Computed values

HfCp2(NH)Cl2 adsorbed on Hf/N-terminated HfN(100) was studied in optB88-vdW//rev-vdW-DF2 (remark: the same calculation in rev-vdW-DF2 missed its lab check), where its formation energy w.r.t. Hf(s) + CH4(g) + HCl(g) + NH3(g) + H2(g) equals 2.79 eV.
gaseous Sn(Me-amd)2 (name: bis(N,N'-dimethylacetamidinato)tin) was studied in B2GP-PLYP-D3(BJ)//ωB97X-D3(BJ) (remark: not checked against measurements; the ion is at best metastable), where its vertical detachment energy of the rearranged negative ion equals 1.56 eV.
Within RPBE on r2SCAN geometries, the recoil ejection of AlF from the surface of OH-terminated a-Al2O3, reconstructed, with 3.6 F/nm² substituted for OH (kick along the outward normal to the group AlF as a whole with ligands that it shared with its neighbours, which has 4 Al-O and 1 F-Al bonds to the surface and whose Al lies 2.39 Å below the highest atom, 1.11 nm² cell at 0 K) (remark: not checked against measurements; a learned potential made the glass) is found to have an unrelaxed removal energy of neutral AlF (all atoms fixed) of 11.30 eV.
Within a mean-field microkinetic model on rev-vdW-DF2 (worse than guessing on published processes), the (MeCp)Ir(CHD)/H2O thermal ALD process for Ir on Ir(100) (doses: 10 Pa for 2 s then 100 Pa for 10 s, with 5 s purges, chd: 1,3-cyclohexadiene) (remark: this model missed its lab check; the precursor already loosens a ligand as it lands; the model has no sink for the precursor's carbon, so any that stays limits growth; the precursor may go on decomposing, so the real window may end far lower; the film may be impure) is found to have a T_min of the ALD window (scan range 50–400 °C) of 250 °C.
Sc on Al's site in Ga3AlP4 (P-43m) (an ordered alloy, in the growth that favours it most, with chemical potentials relative to the elements of -2.35 eV for Sc and -0.44 eV for Al) was studied in r2SCAN with HSE06 band edges (remark: not checked against measurements), where its defect formation energy at the valence band maximum (q = 0) equals 1.82 eV, its defect formation energy at the valence band maximum (q = -1) equals 4.19 eV and its defect formation energy at mid-gap equals 1.82 eV.
Within LAK on r2SCAN geometries, an In atom (bonded to 5 O; to 6 O without the defect; 2.41 Å from the defect) at an O vacancy holding one H (charge +1; as H on metal; the missing O was bonded to 3 In; nearest metals In at 2.0 Å, In at 2.3 Å, In at 2.4 Å, In at 3.1 Å and In at 3.2 Å) in amorphous ternary oxide containing indium and zinc in a mole ratio of 2 to 1 (remark: such values missed their lab check, which had only other elements; a learned potential made the glass; the structure isn't a minimum in HSE06) is found to have a ¹¹⁵In nuclear quadrupole coupling constant (C_Q) of -309 MHz.
Within B3LYP-D4/C-PCM, the intermediate for aqueous cleavage of the Si-O bond in the Si(GeH3)3-OH cluster model of SiGe by HF in the presence of H3O⁺ (3 further explicit waters, etchant at 1 mol/L, its parts already together, associative path; at this point: adduct) is found to have a Si(central)–O(leaving) bond length of 2.142 Å, an internuclear separation R(Si–F) of the new bond of 1.798 Å and a ∠(new ligand–central atom–leaving group) of 179 degrees.
An O atom (bonded to 1 In, 1 Ga and 1 Zn; 1.79 Å from the defect) at interstitial H (charge +1; as a hydroxyl; nearest metals Ga at 2.5 Å, In at 2.6 Å, In at 2.6 Å, In at 2.9 Å and In at 3.1 Å) in amorphous 5:1:3 indium-gallium-zinc oxide was studied in HSE06 on r2SCAN geometries (remark: such values missed their lab check; a learned potential made the glass), where its C_Q(¹⁷O) equals -4.28 MHz.